We ran HSE06-D3(BJ)//r²SCAN+rVV10 on the reaction C7H18NO3Si* + H* → C7H19NO3Si at a full inhibitor layer of (3-aminopropyl)triethoxysilane (bound by APTES + H* → SiC7H18NO2* + C2H6O; 1.7 per nm²) on amorphous HfO2 with 6.7 OH per nm² (1.19 nm² cell) (remark: r2SCAN+rVV10 missed its lab check on layers' densities and losses; one patch of a glass that a learned potential made; the reference surface relaxed to a lower form) and found that its ΔE‡ is 1.32 eV, its ΔE_rxn to the adsorbed products is 1.18 eV, its reaction energy after desorption of the gaseous product is 4.15 eV and its gaseous product desorption energy is 2.97 eV.
When the reaction Ru(PhEt)(Et-chd·H)* + H2 → RuH(PhEt)* + Et-chd·H2 on β-Si3N4(0001) with 6.0 OH and 6.0 NH per nm², carrying the product of O-H* + Ru(PhEt)(Et-chd) → O-Ru(PhEt)(Et-chd·H)* (1.50 nm² cell) is calculated with ωB97M-V//r²SCAN+rVV10 (remark: not checked against measurements; a lower path may exist; the slab has a lower form), the energy barrier with respect to the adsorbed state is 0.92 eV and the energy of the transition state with respect to the separated reactants is 0.83 eV.
We ran rev-vdW-DF2//r²SCAN+rVV10 on the reaction [C4H9S]* + MoCl5 → Cl* + [C4H9S]MoCl4 at a full inhibitor layer of butanethiol (bound by BuSH → C4H9S* + H*; 3.6 per nm²) on bare CoSi2(111), ending in a Si-Co-Si trilayer (1.10 nm² cell) (remark: not checked against measurements; the adsorbed precursor is ionized, so this holds only at about one per cell) and found that its energy barrier with respect to the adsorbed state is 1.89 eV.
We ran optB88-vdW//r²SCAN+rVV10 on the reaction Ir(acac)3 → C15H20IrO6* + H* (by C-H scission; Ir(acac)3 = tris(acetylacetonato)iridium) on clean Ru(0001) (1.57 nm² cell) (remark: r2SCAN+rVV10 missed its lab check on barriers; crowded by its periodic images; the adsorbed molecule has a nearly broken bond) and found that its energy barrier with respect to the adsorbed state is 1.04 eV.
When the reaction C3H9Si* → CH3* + C2H6Si* at a full inhibitor layer of (diethylamino)trimethylsilane (bound by SiMe3(NEt2) → C4H10N* + SiC3H9*; 1.3 per nm²) on bare Mo(110) (1.54 nm² cell) is calculated with r²SCAN+rVV10 (remark: this method missed its lab check on layers' densities and losses), the ΔE‡ is 0.46 eV.
When the reaction Mo(C6H6)2 → Mo(C6H6)* + C6H6 on O-terminated TiN(111) with 1 ML O on the sites of the next N layer and H on 1/3 of the O atoms (0.93 nm² cell) is calculated with RPBE//r²SCAN+rVV10 (remark: r2SCAN+rVV10 missed its lab check on barriers; a lower path may exist; a structure isn't fully relaxed), the energy barrier with respect to the adsorbed state is 2.15 eV and the energy of the transition state with respect to the separated reactants is 2.28 eV.
When the reaction HfCl4 → HfCl3* + Cl* on bare tetragonal W2N(001), of the β-Mo2N type (1.46 nm² cell) is calculated with optB88-vdW//r²SCAN+rVV10 (remark: r2SCAN+rVV10 missed its lab check on barriers; its electronic state is in doubt; the slab has a lower form), the energy barrier with respect to the adsorbed state is 0.81 eV and the energy of the transition state with respect to the separated reactants is -3.15 eV.
We ran RPBE//r²SCAN+rVV10 on the reaction Hf(NEtMe)4 → C12H31HfN4* + H* (by C-H scission; Hf(NEtMe)4 = tetrakis(ethylmethylamido)hafnium) on TiC (100), bare (1.21 nm² cell) (remark: r2SCAN+rVV10 missed its lab check on barriers; crowded by its periodic images) and found that its energy barrier with respect to the adsorbed state is 1.13 eV and its energy of the transition state with respect to the separated reactants is 2.56 eV.
We ran ωB97M-V//r²SCAN+rVV10 on the reaction Hf(NEtMe)4 → Hf(NEtMe)3* + NEtMe* (Hf(NEtMe)4 = tetrakis(ethylmethylamido)hafnium) on amorphous Al2O3 with a surface F density of 7.2 nm⁻² (2.22 nm² cell) (remark: r2SCAN+rVV10 missed its lab check on barriers; includes a rearrangement of the surface; one patch of a glass that a learned potential made; the slab has a lower form) and found that its energy barrier with respect to the adsorbed state is 0.91 eV.
We ran r²SCAN+rVV10 on the reaction Ru(dmbd)(CO)3 → Ru(dmbd)(CO)2* + CO* (Ru(dmbd)(CO)3 = tricarbonyl(2,3-dimethylbutadiene)ruthenium) on bare W-terminated (0001) WC (0.88 nm² cell) (remark: this method missed its lab check on barriers; a lower path may exist; other bonds change too) and found that its energy barrier with respect to the adsorbed state is 0.84 eV and its energy of the transition state with respect to the separated reactants is -4.78 eV.
When the reaction C4H9S* + H2 → BuSH + H* at a full inhibitor layer of butanethiol (bound by BuSH + OH* → C4H9S* + H2O; 4.1 per nm²) on a-MoO3 surface (4.1 OH nm⁻²) representing the native oxide of molybdenum (1.46 nm² cell) is calculated with rev-vdW-DF2//r²SCAN+rVV10 (remark: r2SCAN+rVV10 missed its lab check on layers' densities and losses; a lower path may exist; one patch of a glass that a learned potential made), the energy barrier with respect to the adsorbed state is 1.42 eV and the energy of the transition state with respect to the separated reactants is 1.35 eV.
We ran RPBE//r²SCAN+rVV10 on the reaction Hf(OiPr)4 → C12H27HfO4* + H* (by C-H scission; Hf(OiPr)4 = tetraisopropoxohafnium) on clean Pt(111) (1.67 nm² cell) (remark: r2SCAN+rVV10 missed its lab check on barriers; its electronic state is in doubt) and found that its energy barrier with respect to the adsorbed state is 0.13 eV and its energy of the transition state with respect to the separated reactants is 1.26 eV.
We ran rev-vdW-DF2//r²SCAN+rVV10 on the reaction Mo(CO)6 → MoC6O6(NH2)* (in which the surface's Si-N bond parts, with what it took from the surface in brackets) on Si(100)-(2×1), with one NH2 and one H on each dimer, and every NH2 on the same side of the row (1.18 nm² cell) (remark: r2SCAN+rVV10 missed its lab check on barriers) and found that its energy barrier with respect to the adsorbed state is 1.06 eV and its energy of the transition state with respect to the separated reactants is 0.65 eV.
We ran HSE06-D3(BJ)//r²SCAN+rVV10 on the reaction Si-H* + MoF6 → Si-F* + MoHF5 on Si0.5Ge0.5(100)(2×1) at 1 ML H coverage (one H on each dimer atom) (1.22 nm² cell) (remark: r2SCAN+rVV10 missed its lab check on barriers; an electron probably moves on adsorption; its electronic state is in doubt; one random arrangement of the alloy; the path was followed in a higher electronic state) and found that its energy barrier with respect to the adsorbed state is 0.89 eV.
When the reaction RuCp2 → Ru(C5H5)* + C5H5* (RuCp2 = bis(cyclopentadienyl)ruthenium) on hydroxylated wurtzite ZnO(0001) (5.6 bridging OH/nm²) (1.08 nm² cell) is calculated with HSE06-D3(BJ)//r²SCAN+rVV10 (remark: r2SCAN+rVV10 missed its lab check on barriers; from a constrained structure, not a true saddle; the polar slab has an unscreened field), the energy barrier with respect to the adsorbed state is 1.45 eV and the energy of the transition state with respect to the separated reactants is 0.61 eV.
When the reaction Ru(PhEt)* + H2 → RuH(PhEt)* + H* (with that H on an atom that held the fragment) on amorphous WO3 with 4.1 OH per nm² (a model of tungsten's native oxide), carrying the product of Ru(PhEt)(Et-chd) → Ru(PhEt)* + Et-chd (1.46 nm² cell) is calculated with optB88-vdW//r²SCAN+rVV10 (remark: not checked against measurements; a lower path may exist; its electronic state is in doubt; one patch of a glass that a learned potential made; the precursor's own reaction is doubtful), the energy barrier with respect to the adsorbed state is 0.49 eV and the energy of the transition state with respect to the separated reactants is 0.35 eV.
We ran ωB97M-V//r²SCAN+rVV10 on the reaction O-H* + MoO2Cl2 → O-MoOCl2(OH)* on OH/H2O-terminated GaN(0001), with OH on 3/4 and H2O on 1/4 of the topmost Ga atoms (1.05 nm² cell) (remark: r2SCAN+rVV10 missed its lab check on barriers; includes a rearrangement of the surface; other bonds change too; the polar slab has an unscreened field; the slab has a lower form) and found that its energy barrier with respect to the adsorbed state is 0.88 eV.
We ran RPBE//r²SCAN+rVV10 on the reaction CoCp(CO)2 → C7H4CoO2* + H* (by C-H scission; CoCp(CO)2 = dicarbonyl(cyclopentadienyl)cobalt) on clean Co(0001) (0.84 nm² cell) (remark: r2SCAN+rVV10 missed its lab check on barriers) and found that its energy barrier with respect to the adsorbed state is 1.08 eV and its energy of the transition state with respect to the separated reactants is 0.52 eV.
When the reaction Mo(NtBu)2(NMe2)* + H2 → MoH(NtBu)2* + HNMe2 (with further changes of bonds) on O-Mo(NtBu)2(NMe2)* on amorphous TiO2 (4.1 OH nm⁻²) formed from (tBuN)2(NMe2)2Mo and O-H* by HNMe2 elimination (1.46 nm² cell) is calculated with HSE06-D3(BJ)//r²SCAN+rVV10 (remark: not checked against measurements; one patch of a glass that a learned potential made; other bonds change too; the precursor's own reaction is doubtful), the energy barrier with respect to the adsorbed state is 0.31 eV, the energy of the transition state with respect to the separated reactants is 0.15 eV, the energy change of reaction from isolated reactants to adsorbed products is -1.07 eV, the ΔE_rxn (separated reactants → separated products) is -0.02 eV and the gaseous product desorption energy is 1.06 eV.
We ran rev-vdW-DF2//r²SCAN+rVV10 on the reaction AsH3 → AsH2* + H* on Ge(100)-(2×1):H with one H per dimer atom (1.28 nm² cell) (remark: r2SCAN+rVV10 missed its lab check on barriers) and found that its energy barrier with respect to the adsorbed state is 1.83 eV and its energy of the transition state with respect to the separated reactants is 1.64 eV.
When the reaction MoOF3* + H2 → MoHF3(OH)* on amorphous Ta2O5 with 4.7 OH per nm², carrying the product of O-H* + MoOF4 → O-MoOF3* + HF (1.27 nm² cell) is calculated with optB88-vdW//r²SCAN+rVV10 (remark: not checked against measurements; one patch of a glass that a learned potential made; the precursor's own reaction is doubtful; the slab has a lower form), the energy barrier with respect to the adsorbed state is 2.34 eV, the energy of the transition state with respect to the separated reactants is 2.24 eV and the energy change of reaction from isolated reactants to adsorbed products is 1.17 eV.
When the reaction Ru(PhEt)(Et-chd) → C16H21Ru* + H* (by C-H scission, with further changes of bonds; Ru(PhEt)(Et-chd) = (1-ethyl-1,4-cyclohexadiene)(ethylbenzene)ruthenium) on bare C54-TiSi2(001) (1.57 nm² cell) is calculated with RPBE//r²SCAN+rVV10 (remark: r2SCAN+rVV10 missed its lab check on barriers; a lower path may exist; crowded by its periodic images; other bonds change too; the adsorbed molecule has a nearly broken bond; the slab has a lower form), the energy barrier with respect to the adsorbed state is 1.37 eV.
When the reaction O-H* + RuCp2 → O-Ru(C5H5)* + CpH (RuCp2 = bis(cyclopentadienyl)ruthenium) on amorphous Si2N2O (1.7 NH2/nm², 3.4 OH/nm², 3.4 NH/nm²) (1.18 nm² cell) is calculated with optB88-vdW//r²SCAN+rVV10 (remark: r2SCAN+rVV10 missed its lab check on barriers; its edge-sharing tetrahedra may be unusually reactive; one patch of a glass that a learned potential made; the slab has a lower form), the energy barrier with respect to the adsorbed state is 2.12 eV and the energy of the transition state with respect to the separated reactants is 1.23 eV.
When the reaction Si-H* + Hf(NEtMe)4 → Si-Hf(NEtMe)3* + HNEtMe (Hf(NEtMe)4 = tetrakis(ethylmethylamido)hafnium) on 4H-SiC(0001) with 1 ML of H (one atop each surface Si) (1.56 nm² cell) is calculated with rev-vdW-DF2//r²SCAN+rVV10 (remark: r2SCAN+rVV10 missed its lab check on barriers; a lower path may exist; on the hexagonally stacked one of this polytype's two terraces; the saddle may be that of another motion), the energy barrier with respect to the adsorbed state is 1.66 eV and the energy of the transition state with respect to the separated reactants is 1.03 eV.
We ran rev-vdW-DF2//r²SCAN+rVV10 on the reaction C11H26NSi* + H2O → C11H27NOSi + H* at a full inhibitor layer of (dimethylamino)dimethyl(octyl)silane (bound by SiMe2(nOct)(NMe2) → SiC11H26N* + CH3*; 1.3 per nm²) on clean W(110) (1.48 nm² cell) (remark: r2SCAN+rVV10 missed its lab check on layers' densities and losses; crowded by its periodic images; the adsorbed and transition states count from slightly different forms of the surface; the reference surface relaxed to a lower form) and found that its energy barrier with respect to the adsorbed state is 1.34 eV.
We ran optB88-vdW//r²SCAN+rVV10 on the reaction C2H5O* + H2O → EtOH + OH* at a full inhibitor layer of ethanol (bound by EtOH + OH* → C2H5O* + H2O; 5.7 per nm²) on w-CoO(0001) with a bridging OH density of 5.7 × 10¹⁴ cm⁻² (Co native oxide model) (1.40 nm² cell) (remark: r2SCAN+rVV10 missed its lab check on layers' densities and losses; includes a rearrangement of the surface; the reference surface relaxed to a lower form; this method nearly closes the oxide's gap) and found that its energy barrier with respect to the adsorbed state is 0.60 eV.
When the reaction Ru(EtCp)2 → C14H17Ru* + H* (by C-H scission; Ru(EtCp)2 = bis(ethylcyclopentadienyl)ruthenium) on clean Cu(110) (1.08 nm² cell) is calculated with r²SCAN+rVV10 (remark: this method missed its lab check on barriers; crowded by its periodic images), the energy barrier with respect to the adsorbed state is 0.88 eV.
When the reaction Ru(chd)(CO)3 → C9H7O3Ru* + H* (by C-H scission; Ru(chd)(CO)3 = tricarbonyl(1,3-cyclohexadiene)ruthenium) on disordered RuO2 layer on Ru(0001), with 3.8 OH per nm² (a model of ruthenium's native oxide) (1.57 nm² cell) is calculated with optB88-vdW//r²SCAN+rVV10 (remark: r2SCAN+rVV10 missed its lab check on barriers; a lower, reacted state exists; its electronic state is in doubt; one patch of a glass that a learned potential made), the energy barrier with respect to the adsorbed state is 1.10 eV.
When the reaction butanal → C4H7O* + H* (by C-H scission, on the surface's metal atoms) on bare cubic TaN(100), distorted (1.54 nm² cell) is calculated with optB88-vdW//r²SCAN+rVV10 (remark: r2SCAN+rVV10 missed its lab check on barriers; a bond of the adsorbed molecule is much longer than in the gas; a lower path may exist; a structure isn't fully relaxed; its electronic state is in doubt; the ideal slab's distortion is peculiar to this cell), the energy barrier with respect to the adsorbed state is 1.27 eV.
We ran optB88-vdW//r²SCAN+rVV10 on the reaction C10H23Si* + H2 → C10H24Si + H* at a full inhibitor layer of (dimethylamino)dimethyl(octyl)silane (bound by SiMe2(nOct)(NMe2) + H* → SiC10H23* + C2H7N; 2.8 per nm²) on amorphous SiO2 with 4.1 OH per 100 Å² of surface (1.45 nm² cell) (remark: r2SCAN+rVV10 missed its lab check on layers' densities and losses; crowded by its periodic images; one patch of a glass that a learned potential made; the reference surface relaxed to a lower form; the slab has a lower form) and found that its energy barrier with respect to the adsorbed state is 2.47 eV and its energy of the transition state with respect to the separated reactants is 2.40 eV.
We ran HSE06-D3(BJ)//r²SCAN+rVV10 on the reaction Ru(C5H5)* + H2 → RuH* + CpH on AlN(0001), with NH2 on three in four of the top Al atoms and NH3 on the rest, carrying the product of N-H* + RuCp2 → N-Ru(C5H5)* + CpH (1.00 nm² cell) (remark: not checked against measurements; a structure isn't fully relaxed; an approximate top, which may be no true saddle; the polar slab has an unscreened field; the reference surface relaxed to a lower form; the saddle covers only part of the step) and found that its energy barrier with respect to the adsorbed state is 1.72 eV and its energy of the transition state with respect to the separated reactants is 1.64 eV.